DFT-r2SCAN run on VMn2Ir in Fm-3m finished: total magnetic moment per atom = 1.1 Bohr magnetons per atom
DFT-r2SCAN run on La2In2Si in Cmcm finished: total magnetic moment per atom = 0.1 Bohr magnetons per atom
r²SCAN+U run on FePO4 in P2_1/c finished: total magnetic moment per atom = 0.0 Bohr magnetons per atom
DFT-r2SCAN run on Fe4RhPd5 in C2/m finished: total magnetic moment per atom = 1.6 Bohr magnetons per atom